Calculations on 197Au Mössbauer spectroscopy of Ac₂AuOP₂ in C2/m with r²SCAN yield a quadrupolar splitting for Au of 6.06 mm/s, a zz component of the Au electric-field-gradient tensor in its principal axis system of 55.3 ×10²¹ V/m² and an asymmetry parameter η of the Au EFG tensor of 0.45. Calculations on CaCuSSe₂Y in Cmcm with GW (G₀W₀@r2SCAN) yield a theoretical direct gap Eg^dir of 2.65 eV, a theoretical band gap with SOC of 2.23 eV and a theoretical minimum direct band gap with spin-orbit coupling of 2.63 eV. With r²SCAN, we obtain for Hf₄Ir₃Ni in I4/mmm an asymmetry parameter η of the Hf EFG tensor of 0.27 and a zz component of the Ni electric-field-gradient tensor in its principal axis system of -0.20 ×10²¹ V/m². With r²SCAN, we obtain for AuPSb₂ in Cm a zz component of the Au electric-field-gradient tensor in its principal axis system of 13.3 ×10²¹ V/m², an asymmetry parameter η of the Au EFG tensor of 0.94, a size of the Au NMR quadrupolar coupling CQ of 176 MHz and a highest Au NQR frequency of 100 MHz. Calculations on 197Au Mössbauer spectroscopy of Au₂RuZn₅ in I4/mmm with r²SCAN yield a quadrupolar splitting for Au of 0.76 mm/s, a zz component of the Au electric-field-gradient tensor in its principal axis system of 7.16 ×10²¹ V/m² and an asymmetry parameter η of the Au EFG tensor of 0.00. With r2SCAN+rVV10, we obtain for AlLa₃O in Pm3̄m a CIELAB b* of -1 and a C*ab of 5. Calculations on CrLi₂S₄Ti in P2/m with r2SCAN+SOC yield an orbital moment of Cr with magnetisation in the [0.45 0 1] direction of -0.016 μB, an orbital moment of Ti with magnetisation in the [0.45 0 1] direction of -0.020 μB, a Cr orbital moment for magnetization along the b axis of -0.016 μB and a Ti orbital moment for magnetization along the b axis of -0.012 μB. Calculations on AgBa₂Sr in Cmcm with r²SCAN yield a size of the Sr NMR quadrupolar coupling CQ of 27.7 MHz, a highest Sr NQR frequency of 4.55 MHz, a zz component of the Ag electric-field-gradient tensor in its principal axis system of -5.48 ×10²¹ V/m² and an asymmetry parameter η of the Ag EFG tensor of 0.80. Calculations on CoF₃Rb in Cmcm with HSE yield a maximum absolute local magnetic moment on Co (atomic-sphere integration) of 2.65 μB. Measurements on CoF3Rb (phase not stated) find an ordered moment of 3 μB (for Co, 4.2 K). Calculations on Cu₂HgS₂SnTe₂ in C2 with r2SCAN+rVV10 yield a r.m.s. amplitude of vibration of copper parallel to the a axis at 298 K of 0.138 Å, a √⟨u_b²⟩ of Cu at 298 K of 0.137 Å, an rms vibrational amplitude of copper in the c direction at 298 K of 0.138 Å, a r.m.s. amplitude of vibration of mercury parallel to the a axis at 298 K of 0.139 Å, a √⟨u_b²⟩ of Hg at 298 K of 0.153 Å and an rms vibrational amplitude of mercury in the c direction at 298 K of 0.157 Å. With r²SCAN, we obtain for MnAu2Zn3 in Cmmm a size of the Au NMR quadrupolar coupling CQ of 119 MHz and a highest Au NQR frequency of 60.6 MHz. Calculations on CoNi₃Ti₈ in P4/mmm with r2SCAN+SOC yield a MAE density of -0.025 MJ/m³ and an E_MAE of -0.027 meV per magnetic atom. Calculations on CuNi in C2/m with r2SCAN+SOC yield a Ni orbital moment for magnetization along [301] of 0.037 μB. With r2SCAN+rVV10, we obtain for FeMo₂O₁₀ in P1̄ a zz component of the Fe electric-field-gradient tensor in its principal axis system of -5.61 ×10²¹ V/m² and an asymmetry parameter η of the Fe EFG tensor of 0.51. Calculations on a manganese-for-antimony substitution (Mn_Sb) in BiSb₃Te₆ in Cm (2a site at x = 0.19, y = 0, z = 0.4, growth conditions giving the lowest defect formation energy) with r2SCAN+rVV10 with HSE06 band edges (remark: further charges may be stable) yield a charge-state -1 formation energy (EF at the VB maximum) of 0.47 eV. Calculations on O₆Sc₂W in P321 with r²SCAN yield an electron effective mass including polaronic renormalisation of 4.9 m_0. Calculations on F₆Fr₂TlV in R3̄m with r2SCAN+SOC yield a MAE density of -0.084 MJ/m³ and an E_MAE of -0.11 meV per magnetic atom. With r²SCAN, we obtain for 197Au Mössbauer spectroscopy of Au₂SrZn₃ in P6/mmm a quadrupolar splitting for Au of -1.35 mm/s, a zz component of the Au electric-field-gradient tensor in its principal axis system of -12.7 ×10²¹ V/m² and an asymmetry parameter η of the Au EFG tensor of 0.00. With r2SCAN with hybrid band edges, we obtain for amorphous Nb0.6Si0.4O2.3 on GaN (remark: a learned potential made the glass; this method failed a lab check: barrier for electrons) a band offset CBM(Nb₀.₆Si₀.₄O₂.₃) − CBM(GaN) of 0.966 eV. Calculations on the 197Au Mössbauer spectrum of PtAuZn2 in I4/mmm with r²SCAN yield a quadrupolar splitting for Au of 1.81 mm/s, a zz component of the Au electric-field-gradient tensor in its principal axis system of 17.1 ×10²¹ V/m² and an asymmetry parameter η of the Au EFG tensor of 0.00. Calculations on Sr2Ni2Ge in R-3m with r2SCAN+rVV10 yield a Sr 4d PDOS at EF (states/eV/Sr atom) of 0.54, a Ni 3d PDOS at EF (states/eV/Ni atom) of 0.51, a Ge 4s PDOS at EF (states/eV/Ge atom) of 0.023 and a Ge 4p PDOS at EF (states/eV/Ge atom) of 0.36. With r2SCAN+rVV10, we obtain for At₃Sr in P2₁/m a VLT (10 nm film) of 79 %. With r2SCAN+rVV10 and r2SCAN, we obtain for KZnAs in P-6m2 a hole polaron effective mass of 0.46 m_0. Calculations on Bi₂Te₃ (0001) on a cubic GaN (110) substrate with r2SCAN+rVV10 with HSE06 band edges yield a band offset VBM(Bi₂Te₃) − VBM(GaN) of 0.86 eV and a band offset CBM(Bi₂Te₃) − CBM(GaN) of -2.06 eV.